Computed values

* Si, C-Ge pair (C$_{i}$–Ge$_{Si}$), charge state +1, Cs symmetry: HSE06 at r2SCAN's lattice shortest defect bond length d_C-Si from a single-k-point calculation in the 64-site supercell 1.765 Å